Calculated properties

According to r2SCAN+rVV10, rock salt Al0.67Sc0.33N with B on 16.7% of the cation sites (stress-free, one quasi-random Al24Sc16B8N48 cell) has an average effective coordination number of Al of 5.1, a mean bond length around Al of 2.019 Å, an average effective coordination number of Sc of 5.5, a mean bond length around Sc of 2.176 Å, an average effective coordination number of B of 3.0 and a mean bond length around B of 1.486 Å.
At the HISS + transition-state theory with a kT/h prefactor level, a Si dangling bond (backed by two Si and one O) near the interface of SiO2 on Si(001) (model 3) (0.7 Å into the Si from interface 2, total charge 0, reaction: Si-H → bare Si + H in a nearby bond) (remark: one path at one site in one model; the same calculation in HSE06 missed its lab check) shows a log10 of the zero-point-energy-corrected forward reaction frequency in Hz (s⁻¹) at 125 °C of -27.3, a log10 of the zero-point-energy-corrected forward reaction frequency in Hz (s⁻¹) at 400 °C of -10.7, a log10 of the backward rate constant in s⁻¹, including ZPE correction, at 125 °C of 3.1 and a log10 of the backward rate constant in s⁻¹, including ZPE correction, at 400 °C of 7.3.
At the ωB97M-V//ωB97X-D3(BJ) level, the gas-phase dissociation Rh(Me-amd)⁺ → Rh + Me-amd⁺ (rearranged) (Me-amd: N,N'-dimethylacetamidinato) (remark: not checked against measurements; a ground state's spin is unsure; an atom's spin-orbit lowering may be too small) shows an energy of dissociation at 0 K of 4.90 eV.
According to ωB97M-V//ωB97X-D3(BJ), the ligand redistribution AlH(CH3)2(g) + SiH2Cl2(g) → Al(CH3)2Cl(g) + SiH3Cl(g) (remark: not checked against measurements) has an enthalpy change of the reaction at 298 K of -77.9 kJ/mol, a reaction Gibbs free energy (T = 100 °C, p = 1 bar) of -76.4 kJ/mol, a reaction Gibbs free energy (T = 200 °C, p = 1 bar) of -75.8 kJ/mol, a reaction Gibbs free energy (T = 300 °C, p = 1 bar) of -75.3 kJ/mol and a reaction Gibbs free energy (T = 400 °C, p = 1 bar) of -74.6 kJ/mol.
At the HSE06+rVV10 on r2SCAN+rVV10 geometries level, one Sn atom on free-standing monolayer 1H-WS2 with two S vacancies, one in each face and as close as they can be (remark: the same calculation in r2SCAN+rVV10 missed its lab check) shows an E_ads at the most favorable site, referenced to the isolated atom, positive for binding of 3.08 eV, a ΔETS for atom permeation, referenced to the gas-phase atom of 1.02 eV, a ΔE at the most stable site, relative to an adatom on the defect-free sheet of -2.10 eV and an energy at the top of the pass-through path measured from the adatom state on the pristine monolayer of 2.00 eV.
At the r2SCAN-D4/SMD//B3LYP-D4 with no outer waters and a literature proton hydration energy level, the aqueous equilibrium C6H14NO4⁺ ⇌ C6H13NO4 + H⁺ (ligand, in any protonation state: bicinate) (remark: the same calculation in ωB97M-V/SMD missed its lab check; the method's mean absolute error on like measurements is 3.4 log units) shows a pKa (25 °C) of -0.1.
At the DFT-r2SCAN level, C at the Σ7 (0001) twist grain boundary in hcp Ru (one solute atom per 1.33 nm²) (remark: not checked against measurements) shows a surface binding energy of the solute relative to an interstitial site in bulk Ru, negative for binding, at the most stable site on either fracture surface of -1.71 eV.
According to B2GP-PLYP-D3(BJ)//ωB97X-D3(BJ), the gas-phase dissociative electron attachment e⁻ + GeHMe2 → GeMe2⁻ + H (remark: not checked against measurements) has a 0 K thermochemical limit for the reaction of 1.76 eV.
At the DLPNO-CCSD(T)/CBS//B3LYP-D4 plus ωB97M-V/SMD solvation level, the reaction of SiF3(OS(O)2(OH)) with H3PO4 in water to give SiF3(OP(O)(OH)2) and H2SO4 (1 molar in pure water, molecules treated as undissociated, explicit solvent omitted) (remark: checked against only a few measurements) shows a ΔrG(25 °C) of -25.6 kJ/mol.
According to HSE06 on r2SCAN geometries, a Zn atom (bonded to 4 O; 3.37 Å from the defect) at an O vacancy (charge +2; the missing O was bonded to 1 In and 3 Zn; nearest metals Zn at 2.1 Å, In at 2.2 Å, Zn at 2.3 Å, Zn at 2.4 Å and In at 3.4 Å) in amorphous In-Zn oxide (In:Zn = 1:3) (remark: such values missed their lab check; a learned potential made the glass; includes a lasting rearrangement of the glass) has a ⁶⁷Zn NMR quadrupolar coupling parameter C_Q of -20.4 MHz.
According to DD-RSH-CAM, a C atom occupying a Hf lattice site (C_Hf) in ordered Hf0.5Zr0.5O2 (P21) (chemically ordered alloy) has a dNN(C–O) at q = -3 of 1.36 Å, a Δr(C) from the lattice site, q = -3 of 1.58 Å, a dNN(C–O) at q = -4 of 1.37 Å and a Δr(C) from the lattice site, q = -4 of 1.67 Å.
According to CCSD(T)//ωB97X-D3(BJ), the gas-phase dissociative electron attachment e⁻ + TeH(NMe2) → Te(NMe2)⁻ + H (remark: not checked against measurements) has a 0 K thermochemical limit for the reaction of 0.88 eV.
At the ωB97M-V//ωB97X-D3(BJ) level, the gas-phase dissociation Zr(NMe2)2(OH)2⁻ → Zr(NMe2)(OH)2⁻ + NMe2 (remark: not checked against measurements; the ion is at best metastable) shows an energy of dissociation at 0 K of 3.00 eV.
According to rev-vdW-DF2, CH3CH2CH3* → CH3CH2CH2* + H* on Rh(211) has a dTS(C-H), breaking bond of 1.57 Å, a ν‡ (magnitude of the imaginary frequency, fixed slab) of 762 cm⁻¹, a net charge on the adsorbate at the saddle point (Bader partitioning) of -0.04 e and a zero-point energy correction to the forward activation energy of -0.14 eV.
According to r2SCAN+rVV10, ZrO2 in the tetragonal P42/nmc structure with Sr replacing 3.12% of the cations, charge-balanced by vacancies on 1.56% of the O sites (in-plane lattice fixed to the polar phase's (111) plane at 0% biaxial strain, most stable orientation of this phase, one Zr31SrO63 special quasirandom structure) has a ρ of 6.000 g cm⁻³ and an effective polar-mode frequency of 204 cm⁻¹.
At the DFT-r2SCAN level, H at an interstitial site (H_i) in cubic diamond (carbon) (M_tot = 0 μ_B at q = +1, M_tot = 1 μ_B at q = 0) (remark: such energies were too low in their lab check) shows a vertical photoluminescence energy for electron capture at charge +1 of 2.67 eV, an E_abs for electron photoemission to the conduction band from q = 0 (vertical) of 3.55 eV, an Eem for hole capture at q = 0 (vertical, if radiative) of 0.81 eV and an E_abs for hole photoemission to the valence band from q = +1 (vertical) of 1.68 eV.